compound; space group; system; theory; result
β-TeO3; -; temperature: 300, bands: hse06, carriers: holes, doping: 19; strained cells' levels (r2SCAN, without spin-orbit coupling); deformation potential constant for holes 1.2 eV
defect chalcopyrite ZnGa2S4; I-4; temperature: 300, carriers: holes, doping: 19; DFT (r2SCAN); "deformation potential constant for holes 1.2 eV; ε_inf specified in the AMSET settings 5.5; static permittivity entered in the AMSET transport calculation 8.6; effective polar optical phonon energy 39 meV; longitudinal elastic modulus (AMSET input) 94 GPa"
In3AsTe3; R3m; temperature: 300, bands: hse06, carriers: holes, doping: 19; strained cells' levels (r2SCAN, without spin-orbit coupling); deformation potential constant for holes 1.9 eV
orthorhombic SiP2; Pnma; temperature: 300, bands: hse06, carriers: holes, doping: 19; strained cells' levels (r2SCAN, without spin-orbit coupling); deformation potential constant for holes 2.2 eV
CuBe2BS4; I-42m; temperature: 300, bands: hse06, carriers: holes, doping: 19; strained cells' levels (r2SCAN, without spin-orbit coupling); deformation potential constant for holes 2.0 eV
Ba2ZnS3; Pnma; temperature: 300, bands: hse06, carriers: holes, doping: 19; strained cells' levels (r2SCAN, without spin-orbit coupling); deformation potential constant for holes 1.4 eV
α-TeO2; -; temperature: 300, bands: hse06, carriers: holes, doping: 19; strained cells' levels (r2SCAN, without spin-orbit coupling); deformation potential constant for holes 1.0 eV
GaPN2; Pc; temperature: 300, bands: hse06, carriers: holes, doping: 19; strained cells' levels (r2SCAN, without spin-orbit coupling); deformation potential constant for holes 1.8 eV
zinc-blende BeO; -; temperature: 300, bands: hse06, carriers: holes, doping: 19; strained cells' levels (r2SCAN, without spin-orbit coupling); deformation potential constant for holes 1.7 eV
KNa2BN2; I4/mmm; -; strained cells' levels (r2SCAN, without spin-orbit coupling); deformation potential constant for holes 2.2 eV
kesterite Cu2ZnSiS4; I-4; temperature: 300, bands: hse06, carriers: holes, doping: 19; strained cells' levels (r2SCAN, without spin-orbit coupling); deformation potential constant for holes 0.9 eV
Mg2P2Se6; P-31m; temperature: 300, carriers: holes, doping: 19; DFT (r2SCAN); "deformation potential constant for holes 0.8 eV; ε_inf specified in the AMSET settings 5.9"
phenacite (Be2SiO4); -; temperature: 300, bands: hse06, carriers: holes, doping: 19; strained cells' levels (r2SCAN, without spin-orbit coupling); deformation potential constant for holes 2.4 eV
ZnBe4S5; Cm; temperature: 300, bands: hse06, carriers: holes, doping: 19; strained cells' levels (r2SCAN, without spin-orbit coupling); deformation potential constant for holes 3.3 eV
InSbO4; I4_1md; temperature: 300, bands: hse06, carriers: holes, doping: 19; strained cells' levels (r2SCAN, without spin-orbit coupling); deformation potential constant for holes 0.8 eV
ZnBe4Se5; R3m; temperature: 300, bands: hse06, carriers: holes, doping: 19; strained cells' levels (r2SCAN, without spin-orbit coupling); deformation potential constant for holes 3.9 eV